Simulation summary

We ran r2SCAN on Lu2Pd2Si [Immm, #71] and found that its Drude plasma energy (mean over directions) is 4.485 eV and its resistivity times mean free path, ρλ (mean over directions) is 13.21 10⁻¹⁶ Ω m².
We ran r2SCAN on Ni2AuGa [P4/mmm] and found that its Drude plasma energy (mean over directions) is 2.531 eV, its Drude plasma energy (in the basal plane) is 2.282 eV, its Drude plasma energy (along c) is 2.968 eV, its resistivity times mean free path, ρλ (mean over directions) is 31.24 10⁻¹⁶ Ω m², its resistivity times mean free path, ρλ (in the basal plane) is 35.65 10⁻¹⁶ Ω m² and its resistivity times mean free path, ρλ (along c) is 25.04 10⁻¹⁶ Ω m².
We ran PBEsol on RhCu3 [Pmmm, #47] (using the AuCu3 cell parameters) (remark: doubtful: the cells may be in different spin or electronic states, so their differences needn't come from the stated change) and found that its Drude plasma energy (mean over directions) is 5.126 eV and its resistivity times mean free path, ρλ (mean over directions) is 7.864 10⁻¹⁶ Ω m².
We ran PBEsol on La2Al2Te [R-3m, #166] (remark: doubtful: the k-mesh, or the interpolation on it, may be too coarse) and found that its Drude plasma energy (mean over directions) is 2.432 eV, its Drude plasma energy (in the basal plane) is 2.477 eV, its Drude plasma energy (along c) is 2.340 eV, its resistivity times mean free path, ρλ (mean over directions) is 34.07 10⁻¹⁶ Ω m², its resistivity times mean free path, ρλ (in the basal plane) is 32.13 10⁻¹⁶ Ω m² and its resistivity times mean free path, ρλ (along c) is 38.76 10⁻¹⁶ Ω m².
We ran r2SCAN on YIr [P63/mmc] (remark: doubtful: two programs disagree under PBEsol) and found that its Drude plasma energy (mean over directions) is 4.755 eV.
We ran PBEsol on YLaAgCu [F-43m] and found that its Drude plasma energy (mean over directions) is 4.644 eV, its resistivity times mean free path, ρλ (mean over directions) is 12.20 10⁻¹⁶ Ω m², its Poisson's ratio (Hill average) is 0.349, its longitudinal speed of sound in a polycrystal is 3.689 km/s, its transverse speed of sound in a polycrystal is 1.775 km/s and its elastic Debye temperature is 207.6 K.
We ran PBEsol on Ti3PtZn2 [P-3m1, #164] and found that its Drude plasma energy (mean over directions) is 3.054 eV, its Drude plasma energy (in the basal plane) is 2.937 eV, its Drude plasma energy (along c) is 3.277 eV, its resistivity times mean free path, ρλ (mean over directions) is 12.55 10⁻¹⁶ Ω m², its resistivity times mean free path, ρλ (in the basal plane) is 13.82 10⁻¹⁶ Ω m² and its resistivity times mean free path, ρλ (along c) is 10.61 10⁻¹⁶ Ω m².
We ran PBEsol on MgPt2In [P4/mmm, #123] and found that its Drude plasma energy (mean over directions) is 7.107 eV, its Drude plasma energy (in the basal plane) is 7.889 eV, its Drude plasma energy (along c) is 5.202 eV, its resistivity times mean free path, ρλ (mean over directions) is 10.73 10⁻¹⁶ Ω m², its resistivity times mean free path, ρλ (in the basal plane) is 8.645 10⁻¹⁶ Ω m² and its resistivity times mean free path, ρλ (along c) is 20.72 10⁻¹⁶ Ω m².
When BaAg4La [F-43m, #216] is calculated with PBEsol, the Drude plasma energy (mean over directions) is 3.175 eV, the resistivity times mean free path, ρλ (mean over directions) is 15.21 10⁻¹⁶ Ω m², the Poisson's ratio (Hill average) is 0.409, the longitudinal speed of sound in a polycrystal is 3.013 km/s, the transverse speed of sound in a polycrystal is 1.183 km/s and the elastic Debye temperature is 139.9 K.
When SrMg2In [F-43m, #216] is calculated with r2SCAN, the Drude plasma energy (mean over directions) is 5.126 eV and the resistivity times mean free path, ρλ (mean over directions) is 17.45 10⁻¹⁶ Ω m².
When InGa2Si [Pmmm, #47] (using the InGa2Al cell parameters) is calculated with r2SCAN, the Drude plasma energy (mean over directions) is 9.556 eV and the resistivity times mean free path, ρλ (mean over directions) is 7.447 10⁻¹⁶ Ω m².
We ran r2SCAN on Zn2Ni3As [R-3m, #166] and found that its Drude plasma energy (mean over directions) is 4.668 eV, its Drude plasma energy (in the basal plane) is 3.415 eV, its Drude plasma energy (along c) is 6.485 eV, its resistivity times mean free path, ρλ (mean over directions) is 10.71 10⁻¹⁶ Ω m², its resistivity times mean free path, ρλ (in the basal plane) is 16.30 10⁻¹⁶ Ω m² and its resistivity times mean free path, ρλ (along c) is 6.348 10⁻¹⁶ Ω m².